baddeleyite-type hafnium dioxide, N_O-Mg_Hf associate, charge 0, spin 1/2, on the O site with 3 Hf at a mean 2.08 Å, about C1 symmetry, nucleus: O with 3 Hf at 2.03 to 2.12 Å, 2.63 Å from the atom with the most spin by r2SCAN on HSE06 geometries => ¹⁷O CQ -0.56 MHz, spin density integrated over the atom's Voronoi cell 0.042 electrons
α-quartz SiO2(0001) with 9.7 geminal silanols per nm², after 6.3 exchanges per nm² of OH for F, one impact of a neutral 50 eV Ar atom, incident along the normal, aimed at a point 0.1 Å from the highest Si atom, on a line that passes 1.10 Å from F 0.1 Å above the top and 1.50 Å from O 0.4 Å below the top, slab at 0 K, at the moment of the greatest force on the projectile by PBEsol on r2SCAN geometries (remark: not checked against measurements; one trajectory, not a mean) => E_pot relative to the resting slab plus the isolated projectile 17.98 eV
hydrogen interstitial defect in amorphous In-Sn-Zn oxide of metal composition In:Sn:Zn = 4:1:1 by DD-PBE0 (remark: a learned potential made the glass; not checked against measurements; in r2SCAN it would probably ionise first at some sites; a larger cell would probably lower r2SCAN's barrier at some sites) => standard deviation over sites of the lowest single-hop migration barrier for H moving between metal atoms, charge state -1 0.30 eV
monoclinic ZrO2 (P21/c), Nb on Zr's site next to interstitial O, in its lowest form at each charge by r²SCAN (remark: not checked against measurements) => double acceptor level (2−/−) above Ev 3.62 eV, pressure coefficient of ε(-1/-2) − EV 23 meV/GPa, pressure derivative of the (-1/-2) level depth below the conduction-band minimum -22 meV/GPa